Simulation summary

* KBa4C12H8 (P-3m1): r2SCAN+rVV10 formation energy -0.3 eV per atom
* Mg6TiO8 (C2/m): HSE06 formation energy -2.9 eV per atom
* KIrTe2 (R-3m): r2SCAN+rVV10 formation energy -0.6 eV per atom
* Li2GaBS4 (Pc): HSE06 formation energy -1.0 eV per atom
* Rh3IrIn4 (Im-3m): r2SCAN+rVV10 formation energy -0.4 eV per atom
* Co2Ge3SbO12 (Cmm2): r2SCAN+U formation energy -1.6 eV per atom
* Co10Ge3Si7 (Pmc2_1): r2SCAN formation energy -0.3 eV per atom
* Mg2NBr (Pna2_1): r2SCAN formation energy -1.1 eV per atom